Simulation summary

## triclinic Ni2SeTe2 [P-1, no. 2], (010) face, t_film = 10.6 Å
HSEsol results
calculated bandgap: 0.00 eV

## Pd4NiPt4 [I4/mmm]
HISS results
calculated bandgap: 0.00 eV

## orthorhombic In4GeSb2Se [Fmm2, no. 42]
HSE06 results
calculated bandgap: 0.21 eV

## tetragonal YScN2 [I41/amd, no. 141], (001) face, t_film = 11.6 Å
r2SCAN results
calculated bandgap: 0.51 eV